Calculated properties

According to r2SCAN, a Ga atom (neighbours O at 1.81, 1.84 and 1.87 Å; nearest metal Ga at 2.87 Å; 1.84 Å from the defect) with the most spin in its sphere at an O vacancy (charge +1; the missing O was bonded to 1 In, 2 Ga and 1 Zn; nearest metals Ga at 1.8 Å, Zn at 2.1 Å, In at 2.3 Å, Ga at 2.3 Å and Ga at 3.4 Å) in amorphous InGaZnO4 (remark: not checked against measurements; a learned potential made the glass; it may ionize in a larger cell; this method's Ga and In couplings were 30 to 70% too small in two measured radicals; the isotropic part lacks core polarization; this form is never the stable one in HSE06) has a ⁶⁹Ga isotropic HFC constant of 1580 MHz, a ⁶⁹Ga principal hyperfine coupling (smallest in magnitude) of 1526 MHz, a principal ⁶⁹Ga hyperfine coupling constant of intermediate magnitude of 1529 MHz and a ⁶⁹Ga hyperfine principal value (largest in magnitude) of 1684 MHz.